Relaxed structures from a DFT study of these cases:
- tricarbonyl(1,3-cyclohexadiene)ruthenium adsorbed on a full inhibitor layer of acetic acid (bound by AcOH → C2H3O2* + ½ H2; 6.7 per nm²) on bare Cu(111)
- the reaction [C2H3O2]* + Ru(chd)(CO)3 → [C2H3O2]Ru(chd)(CO)2* + CO (Ru(chd)(CO)3 = tricarbonyl(1,3-cyclohexadiene)ruthenium) at a full inhibitor layer of acetic acid (bound by AcOH → C2H3O2* + ½ H2; 6.7 per nm²) on bare Cu(111)
- tricarbonyl(1,3-cyclohexadiene)ruthenium adsorbed on a full inhibitor layer of acetic acid (bound by AcOH → C2H3O2* + ½ H2; 6.7 per nm²), less one molecule per cell, on bare Cu(111)
- the reaction Ru(chd)(CO)3 → Ru(chd)(CO)2* + CO* (Ru(chd)(CO)3 = tricarbonyl(1,3-cyclohexadiene)ruthenium) at a full inhibitor layer of acetic acid (bound by AcOH → C2H3O2* + ½ H2; 6.7 per nm²), less one molecule per cell, on bare Cu(111)
- the reaction [C2H3O2]* + Ru(chd)(CO)3 → [C2H3O2]Ru(chd)(CO)2* + CO (Ru(chd)(CO)3 = tricarbonyl(1,3-cyclohexadiene)ruthenium) at a full inhibitor layer of acetic acid (bound by AcOH → C2H3O2* + ½ H2; 6.7 per nm²), less one molecule per cell, on bare Cu(111)

They can include metastable forms and reference structures, such as a clean host or a free molecule. Learned potentials proposed many of the starting structures, and made any amorphous part.

A slab (C27Cu108H35O21Ru), relaxed in r2SCAN+rVV10 with the first 54 atoms held:
192
Lattice="13.0813 0 0 -6.5407 11.3288 0 0 0 30" pbc="T T F"
Cu 2.907 0 6
Cu 7.267 0 6
Cu 11.628 0 6
Cu 0.727 1.259 6
Cu 5.087 1.259 6
Cu 9.448 1.259 6
Cu -1.454 2.518 6
Cu 2.907 2.518 6
Cu 7.267 2.518 6
Cu 0.727 3.776 6
Cu 5.087 3.776 6
Cu 9.448 3.776 6
Cu -1.454 5.035 6
Cu 2.907 5.035 6
Cu 7.267 5.035 6
Cu -3.634 6.294 6
Cu 0.727 6.294 6
Cu 5.087 6.294 6
Cu -1.454 7.553 6
Cu 2.907 7.553 6
Cu 7.267 7.553 6
Cu -3.634 8.811 6
Cu 0.727 8.811 6
Cu 5.087 8.811 6
Cu -5.814 10.07 6
Cu -1.453 10.07 6
Cu 2.907 10.07 6
Cu 1.454 0 8.056
Cu 5.814 0 8.056
Cu 10.174 0 8.056
Cu -0.727 1.259 8.056
Cu 3.634 1.259 8.056
Cu 7.994 1.259 8.056
Cu 1.454 2.518 8.056
Cu 5.814 2.518 8.056
Cu 10.174 2.518 8.056
Cu -0.727 3.776 8.056
Cu 3.634 3.776 8.056
Cu 7.994 3.776 8.056
Cu -2.907 5.035 8.056
Cu 1.454 5.035 8.056
Cu 5.814 5.035 8.056
Cu -0.727 6.294 8.056
Cu 3.634 6.294 8.056
Cu 7.994 6.294 8.056
Cu -2.907 7.553 8.056
Cu 1.454 7.553 8.056
Cu 5.814 7.553 8.056
Cu -5.087 8.811 8.056
Cu -0.727 8.811 8.056
Cu 3.634 8.811 8.056
Cu -2.907 10.07 8.056
Cu 1.454 10.07 8.056
Cu 5.814 10.07 8.056
Cu 6.503 1.239 10.06
Cu 10.897 1.234 10.082
Cu 0.017 2.497 10.128
Cu 4.338 2.499 10.145
Cu 8.729 2.468 10.076
Cu 2.155 3.74 10.09
Cu -2.175 3.776 10.08
Cu 6.528 3.753 10.055
Cu -0.022 5.018 10.131
Cu 4.364 5.024 10.089
Cu 8.695 5.028 10.083
Cu -2.201 6.287 10.115
Cu 2.148 6.279 10.098
Cu 6.525 6.286 10.118
Cu -0.004 7.549 10.092
Cu 4.354 7.528 10.141
Cu -4.365 7.562 10.101
Cu -2.187 8.81 10.144
Cu 2.19 8.785 10.09
Cu 6.537 8.794 10.14
Cu 4.347 10.043 10.101
Cu -0.025 10.052 10.082
Cu -6.523 11.304 10.136
Cu -2.211 11.314 10.15
Cu 2.187 11.305 10.098
Cu 2.176 1.25 10.159
Cu -4.373 10.057 10.181
Cu 7.267 0.03 12.035
Cu 7.3 2.466 12.03
Cu 9.423 3.725 12.047
Cu 2.906 5.012 12.025
Cu 11.6 2.505 12.062
Cu 5.109 3.762 12.106
Cu 7.267 4.944 12.092
Cu 9.396 6.244 12.11
Cu 0.692 6.282 12.143
Cu -1.438 7.535 12.113
Cu 2.873 7.46 12.147
Cu 7.262 7.51 12.139
Cu 0.736 8.837 12.074
Cu 5.044 8.804 12.139
Cu 2.888 10.054 12.136
Cu 5.065 11.323 12.081
Cu 2.889 0.014 12.205
Cu 0.669 1.253 12.203
Cu 5.118 1.269 12.166
Cu 9.452 1.256 12.193
Cu 2.91 2.551 12.201
Cu 0.686 3.781 12.179
Cu -1.559 4.976 12.176
Cu 5.069 6.287 12.197
Cu -3.585 8.79 12.187
Cu 7.243 10.012 12.24
Cu -1.423 10.076 12.183
O 6.314 4.196 13.784
O -0.389 7.041 13.839
O 1.716 9.473 13.778
O 8.244 6.73 13.864
O 9.855 0.732 14.031
O 4.852 9.183 14.049
O 2.763 0.21 14.135
O 5.624 1.157 14.063
O 3.063 3.305 14.073
O 1.046 4.287 14.071
O 2.572 7.438 14.128
O -1.113 10.248 14.11
O 0.765 1.236 14.156
O -1.723 5.278 14.162
O 5.19 6.081 14.203
O -3.429 8.443 14.154
O 7.026 9.682 14.204
H 9.903 3.345 14.481
C 2.128 3.953 14.634
C 5.798 5.063 14.592
C -1.008 6.209 14.599
C -4.176 7.552 14.605
C 2.137 8.53 14.552
C 5.587 0.038 14.665
C 1.771 0.72 14.724
H 8.218 2.83 14.7
C 5.888 9.474 14.712
C 9.658 1.328 15.149
C 9.228 2.767 15.123
C 5.976 4.777 16.047
H 2.558 5.472 16.015
C 2.065 8.818 16.013
H 9.227 3.202 16.119
C 2.327 4.403 16.052
C -0.863 6.421 16.071
C 8.756 7.377 16.085
C 5.804 0.074 16.151
C 1.82 0.748 16.226
O 9.807 0.704 16.224
H 5.656 3.754 16.25
C 5.72 9.597 16.197
H 2.566 9.773 16.195
H 6.869 0.24 16.344
H 7.04 4.819 16.287
H 0.199 6.456 16.316
H -1.285 7.397 16.321
H 7.695 7.367 16.337
H 1.015 8.944 16.287
H 9.166 6.405 16.371
H 5.1 10.48 16.387
H 2.563 1.49 16.527
H 3.157 3.88 16.519
H 5.26 0.911 16.587
H 0.854 1.014 16.649
H 1.41 4.264 16.624
H -1.348 5.631 16.638
H 2.514 8.019 16.6
H -3.814 8.17 16.624
H 5.178 8.727 16.57
H -1.043 10.465 16.61
H -4.382 11.109 16.593
H 5.429 5.484 16.664
H 6.676 9.701 16.702
O -0.944 3.366 17.902
C 11.276 2.603 18.04
Ru 9.876 1.397 18.333
H 3.743 9.854 18.288
H 1.359 10.555 18.363
C 8.509 2.661 18.451
O 7.676 3.426 18.704
C 3.407 10.609 18.989
C 2.047 11.035 19.053
C 10.878 0.043 19.723
H 5.401 11.169 19.686
H 7.085 0.68 20.226
C 8.001 0.11 20.393
C 10.281 1.17 20.413
H 10.976 1.868 20.873
H 1.167 10.539 20.948
C 9.011 0.935 21.208
H 8.582 1.901 21.482
H 9.256 0.427 22.149
O 3.444 6.745 22.624
C 4.063 5.968 23.152

A slab (C26Cu108H35O20Ru), relaxed in r2SCAN+rVV10 with the first 54 atoms held:
190
Lattice="13.0813 0 0 -6.5407 11.3288 0 0 0 30" pbc="T T F"
Cu 2.907 0 6
Cu 7.267 0 6
Cu 11.628 0 6
Cu 0.727 1.259 6
Cu 5.087 1.259 6
Cu 9.448 1.259 6
Cu -1.454 2.518 6
Cu 2.907 2.518 6
Cu 7.267 2.518 6
Cu 0.727 3.776 6
Cu 5.087 3.776 6
Cu 9.448 3.776 6
Cu -1.454 5.035 6
Cu 2.907 5.035 6
Cu 7.267 5.035 6
Cu -3.634 6.294 6
Cu 0.727 6.294 6
Cu 5.087 6.294 6
Cu -1.454 7.553 6
Cu 2.907 7.553 6
Cu 7.267 7.553 6
Cu -3.634 8.811 6
Cu 0.727 8.811 6
Cu 5.087 8.811 6
Cu -5.814 10.07 6
Cu -1.453 10.07 6
Cu 2.907 10.07 6
Cu 1.454 0 8.056
Cu 5.814 0 8.056
Cu 10.174 0 8.056
Cu -0.727 1.259 8.056
Cu 3.634 1.259 8.056
Cu 7.994 1.259 8.056
Cu 1.454 2.518 8.056
Cu 5.814 2.518 8.056
Cu 10.174 2.518 8.056
Cu -0.727 3.776 8.056
Cu 3.634 3.776 8.056
Cu 7.994 3.776 8.056
Cu -2.907 5.035 8.056
Cu 1.454 5.035 8.056
Cu 5.814 5.035 8.056
Cu -0.727 6.294 8.056
Cu 3.634 6.294 8.056
Cu 7.994 6.294 8.056
Cu -2.907 7.553 8.056
Cu 1.454 7.553 8.056
Cu 5.814 7.553 8.056
Cu -5.087 8.811 8.056
Cu -0.727 8.811 8.056
Cu 3.634 8.811 8.056
Cu -2.907 10.07 8.056
Cu 1.454 10.07 8.056
Cu 5.814 10.07 8.056
Cu 6.504 1.238 10.059
Cu 10.895 1.234 10.082
Cu 0.017 2.496 10.127
Cu 4.338 2.499 10.145
Cu 8.728 2.468 10.076
Cu 2.154 3.74 10.089
Cu -2.176 3.776 10.08
Cu 6.527 3.752 10.056
Cu -0.022 5.017 10.131
Cu 4.363 5.023 10.089
Cu 8.694 5.027 10.083
Cu -2.202 6.286 10.114
Cu 2.147 6.279 10.098
Cu 6.525 6.285 10.117
Cu -0.004 7.548 10.09
Cu 4.353 7.527 10.141
Cu -4.365 7.561 10.1
Cu -2.188 8.81 10.143
Cu 2.19 8.784 10.09
Cu 6.537 8.794 10.14
Cu 4.346 10.042 10.099
Cu -0.025 10.052 10.082
Cu -6.523 11.304 10.134
Cu -2.211 11.313 10.149
Cu 2.186 11.304 10.099
Cu 2.176 1.249 10.158
Cu -4.374 10.057 10.181
Cu 7.266 0.029 12.036
Cu 7.299 2.465 12.031
Cu 9.423 3.724 12.048
Cu 2.904 5.011 12.025
Cu 11.6 2.503 12.062
Cu 5.108 3.762 12.106
Cu 7.266 4.944 12.092
Cu 9.395 6.243 12.111
Cu 0.691 6.28 12.143
Cu -1.439 7.534 12.111
Cu 2.873 7.459 12.148
Cu 7.26 7.509 12.139
Cu 0.735 8.834 12.072
Cu 5.044 8.803 12.138
Cu 2.888 10.053 12.135
Cu 5.065 11.322 12.076
Cu 2.89 0.012 12.204
Cu 0.67 1.251 12.202
Cu 5.117 1.268 12.164
Cu 9.452 1.255 12.195
Cu 2.91 2.549 12.2
Cu 0.684 3.779 12.179
Cu -1.559 4.975 12.175
Cu 5.067 6.287 12.197
Cu -3.586 8.788 12.185
Cu 7.243 10.011 12.24
Cu -1.424 10.074 12.181
O 6.309 4.198 13.785
O -0.386 7.041 13.835
O 1.711 9.47 13.773
O 8.247 6.73 13.865
O 9.794 0.729 14.042
O 4.847 9.199 14.046
O 2.767 0.211 14.133
O 5.636 1.153 14.058
O 3.064 3.307 14.072
O 1.047 4.29 14.069
O 2.576 7.442 14.131
O -1.113 10.245 14.108
O 0.77 1.238 14.156
O -1.723 5.281 14.16
O 5.189 6.085 14.203
O -3.43 8.446 14.152
O 7.024 9.685 14.206
H 9.88 3.338 14.435
C 2.128 3.956 14.633
C 5.797 5.067 14.592
C -1.01 6.214 14.596
C -4.179 7.557 14.604
C 2.137 8.533 14.551
C 5.594 0.035 14.662
C 1.777 0.724 14.723
C 5.883 9.489 14.711
H 8.199 2.866 14.756
C 9.229 2.788 15.124
C 9.624 1.339 15.155
C 5.979 4.785 16.048
H 2.551 5.477 16.013
C 2.065 8.827 16.011
C 5.813 0.071 16.147
H 9.293 3.24 16.11
C 2.327 4.406 16.051
C -0.87 6.432 16.068
C 8.745 7.392 16.085
O 9.767 0.719 16.234
C 1.831 0.757 16.224
C 5.708 9.622 16.194
H 2.548 9.791 16.189
H 6.879 0.232 16.338
H 5.673 3.758 16.254
H 7.043 4.843 16.286
H 0.191 6.452 16.317
H -1.279 7.416 16.31
H 7.683 7.386 16.33
H 1.014 8.934 16.288
H 9.152 6.422 16.381
H 5.078 10.499 16.376
H 2.575 1.499 16.521
H 3.161 3.888 16.516
H 5.274 0.912 16.582
H 1.411 4.261 16.623
H -1.37 5.653 16.636
H 2.529 8.037 16.599
H -3.827 8.189 16.621
H 5.174 8.749 16.572
H -1.038 10.465 16.608
H -4.371 11.119 16.595
H 0.867 1.026 16.65
H 5.425 5.487 16.664
H 6.662 9.739 16.702
O -0.934 3.366 17.871
C 11.279 2.613 18.021
Ru 9.87 1.424 18.335
H 3.723 9.877 18.306
H 1.342 10.592 18.386
C 8.526 2.711 18.456
O 7.713 3.499 18.707
C 3.394 10.64 19.002
C 2.036 11.073 19.07
C 10.871 0.073 19.728
H 5.393 11.196 19.685
H 7.083 0.729 20.244
C 7.998 0.157 20.41
C 10.283 1.208 20.413
H 10.983 1.906 20.865
H 1.164 10.592 20.974
C 9.015 0.986 21.215
H 8.591 1.956 21.48
H 9.26 0.486 22.16
